First-principles data

According to scalar-relativistic r2SCAN, an isolated pair of neutral Br and I atoms (lowest electronic state found) has an energy of the next electron configuration found above the lowest (0.35 Å apart) of 0.26 eV, an energy of the next electron configuration found above the lowest (0.4 Å apart) of 0.64 eV, an energy of the next electron configuration found above the lowest (0.45 Å apart) of 0.29 eV, an energy of the next electron configuration found above the lowest (0.5 Å apart) of 0.23 eV and an energy of the next electron configuration found above the lowest (0.7 Å apart) of 0.36 eV.

According to scalar-relativistic r2SCAN, the boron–gallium neutral-atom pair in isolation (lowest electronic state found) has an energy of the next electron configuration found above the lowest (1.1 Å apart) of 0.15 eV, an energy of the next electron configuration found above the lowest (1.2 Å apart) of 0.22 eV, an energy of the next electron configuration found above the lowest (1.3 Å apart) of 0.62 eV, an energy of the next electron configuration found above the lowest (1.4 Å apart) of 0.79 eV, an energy of the next electron configuration found above the lowest (1.5 Å apart) of 0.73 eV and an energy of the next electron configuration found above the lowest (1.6 Å apart) of 0.75 eV.

At the scalar-relativistic r2SCAN level, the krypton–niobium neutral-atom pair in isolation (lowest electronic state found) shows an energy of the next electron configuration found above the lowest (1.6 Å apart) of 0.17 eV, an energy of the next electron configuration found above the lowest (1.8 Å apart) of 0.57 eV, an energy of the next electron configuration found above the lowest (2 Å apart) of 0.70 eV, an energy of the next electron configuration found above the lowest (2.2 Å apart) of 0.83 eV, an energy of the next electron configuration found above the lowest (2.4 Å apart) of 0.80 eV and an energy of the next electron configuration found above the lowest (2.6 Å apart) of 0.58 eV.

At the scalar-relativistic r2SCAN level, an isolated pair of neutral He and Lu atoms (lowest electronic state found) shows an energy of the next electron configuration found above the lowest (0.8 Å apart) of 0.95 eV, an energy of the next electron configuration found above the lowest (0.9 Å apart) of 0.92 eV, an energy of the next electron configuration found above the lowest (1 Å apart) of 0.91 eV, an energy of the next electron configuration found above the lowest (1.1 Å apart) of 0.92 eV, an energy of the next electron configuration found above the lowest (1.2 Å apart) of 0.89 eV and an energy of the next electron configuration found above the lowest (1.3 Å apart) of 0.79 eV.

At the scalar-relativistic r2SCAN level, an isolated pair of neutral Fe and Co atoms (lowest electronic state found) shows an energy of the next electron configuration found above the lowest (0.3 Å apart) of 0.36 eV, an energy of the next electron configuration found above the lowest (0.4 Å apart) of 0.44 eV, an energy of the next electron configuration found above the lowest (0.45 Å apart) of 0.58 eV, an energy of the next electron configuration found above the lowest (0.5 Å apart) of 0.14 eV, an energy of the next electron configuration found above the lowest (0.6 Å apart) of 0.45 eV and an energy of the next electron configuration found above the lowest (0.7 Å apart) of 0.27 eV.

At the scalar-relativistic r2SCAN level, the iron–platinum neutral-atom pair in isolation (lowest electronic state found) shows an energy of the next electron configuration found above the lowest (1.6 Å apart) of 0.80 eV, an energy of the next electron configuration found above the lowest (1.8 Å apart) of 0.25 eV and an energy of the next electron configuration found above the lowest (2 Å apart) of 0.17 eV.

According to scalar-relativistic r2SCAN, the sulfur–strontium neutral-atom pair in isolation (lowest electronic state found) has an energy of the next electron configuration found above the lowest (1.3 Å apart) of 0.28 eV, an energy of the next electron configuration found above the lowest (1.4 Å apart) of 0.25 eV and an energy of the next electron configuration found above the lowest (1.6 Å apart) of 0.08 eV.

According to scalar-relativistic r2SCAN, the helium–lanthanum neutral-atom pair in isolation (lowest electronic state found) has an energy of the next electron configuration found above the lowest (0.9 Å apart) of 0.91 eV, an energy of the next electron configuration found above the lowest (1 Å apart) of 0.84 eV, an energy of the next electron configuration found above the lowest (1.1 Å apart) of 0.74 eV, an energy of the next electron configuration found above the lowest (1.2 Å apart) of 0.63 eV, an energy of the next electron configuration found above the lowest (1.3 Å apart) of 0.52 eV and an energy of the next electron configuration found above the lowest (1.4 Å apart) of 0.60 eV.

At the scalar-relativistic r2SCAN level, an isolated pair of neutral Ca and Cd atoms (lowest electronic state found) shows an energy of the next electron configuration found above the lowest (2.8 Å apart) of 0.27 eV, an energy of the next electron configuration found above the lowest (3 Å apart) of 0.48 eV and an energy of the next electron configuration found above the lowest (3.25 Å apart) of 0.70 eV.

According to scalar-relativistic r2SCAN, the argon–bromine neutral-atom pair in isolation (lowest electronic state found) has an energy of the next electron configuration found above the lowest (0.8 Å apart) of 0.86 eV, an energy of the next electron configuration found above the lowest (1 Å apart) of 0.43 eV, an energy of the next electron configuration found above the lowest (1.1 Å apart) of 0.55 eV, an energy of the next electron configuration found above the lowest (1.2 Å apart) of 0.94 eV, an energy of the next electron configuration found above the lowest (2.6 Å apart) of 0.77 eV and an energy of the next electron configuration found above the lowest (2.8 Å apart) of 0.45 eV.

At the scalar-relativistic r2SCAN level, the zinc–cadmium neutral-atom pair in isolation (lowest electronic state found) shows an energy of the next electron configuration found above the lowest (0.45 Å apart) of 0.29 eV, an energy of the next electron configuration found above the lowest (0.9 Å apart) of 0.83 eV, an energy of the next electron configuration found above the lowest (1.1 Å apart) of 0.15 eV, an energy of the next electron configuration found above the lowest (1.2 Å apart) of 0.41 eV, an energy of the next electron configuration found above the lowest (1.3 Å apart) of 0.45 eV and an energy of the next electron configuration found above the lowest (1.4 Å apart) of 0.14 eV.

According to scalar-relativistic r2SCAN, the strontium–lutetium neutral-atom pair in isolation (lowest electronic state found) has an energy of the next electron configuration found above the lowest (1.4 Å apart) of 0.11 eV, an energy of the next electron configuration found above the lowest (1.5 Å apart) of 0.26 eV, an energy of the next electron configuration found above the lowest (1.6 Å apart) of 0.55 eV, an energy of the next electron configuration found above the lowest (1.8 Å apart) of 0.47 eV, an energy of the next electron configuration found above the lowest (2.2 Å apart) of 0.28 eV and an energy of the next electron configuration found above the lowest (2.4 Å apart) of 0.48 eV.